Calculated properties

Task: estimate the HSE06 on r²SCAN+rVV10 geometries result for α-PbO₂-type TiO₂ with 2 Y and 1 W both substituting for Ti per 16 formula units (most stable arrangement identified, cell fully relaxed at 0 GPa) (remark: the same calculation in r2SCAN+rVV10 missed its lab check; the rutile cell can't hold a distortion that may lower it; the α-PbO2-type cell is partly reconstructed; these methods wrongly put other TiO2 phases below rutile; the α-PbO2-type cell's phonons weren't tested).
Answer: energy relative to the rutile phase -62.7 meV per formula unit

Task: estimate the PBEsol result for an anatase cell of 16 TiO₂ units with boron replacing 1 of the titanium atoms and 1 H in the interstices (most stable arrangement identified, cell fully relaxed at 0 GPa) (remark: the same calculation in r2SCAN+rVV10 missed its lab check; the rutile cell can't hold a distortion that may lower it; these methods wrongly put other TiO2 phases below rutile).
Answer: energy relative to the rutile phase -36.9 meV per formula unit

Task: estimate the r²SCAN+rVV10 result for α-PbO₂-type TiO₂ with 3 Sb and 1 Li both substituting for Ti per 16 formula units (most stable arrangement identified, cell fully relaxed at 0 GPa) (remark: this method missed its lab check; the rutile cell can't hold a distortion that may lower it; these methods wrongly put other TiO2 phases below rutile; the α-PbO2-type cell's phonons weren't tested).
Answer: energy relative to the rutile phase 2.7 meV per formula unit

Task: estimate the r²SCAN+rVV10 result for α-PbO₂-type TiO₂ with 1 In and 1 Ta both substituting for Ti per 16 formula units (most stable arrangement identified, cell fully relaxed at 0 GPa) (remark: this method missed its lab check; the rutile cell can't hold a distortion that may lower it; these methods wrongly put other TiO2 phases below rutile; the α-PbO2-type cell's phonons weren't tested).
Answer: energy relative to the rutile phase -35.5 meV per formula unit